Within LDA, the (11-20) surface of InGaNAs (P3m1) (3.8 Å film) is found to have an ionization energy of 5.50 eV.
Within rev-vdW-DF2, a (010) slab of SrSnS₂ (strontium tin sulfide) (P2₁/c) (17.5 Å film) is found to have an ionization energy of 4.13 eV.
Within PBE, a (010) slab of InGa₂As₃ (indium gallium arsenide) (Cmc2₁) (7.1 Å film) is found to have an ionization energy of 4.95 eV.
a rock-salt magnesium telluride(001) slab (11.9 Å film) was studied in HSEsol, where its ionization energy equals 5.54 eV.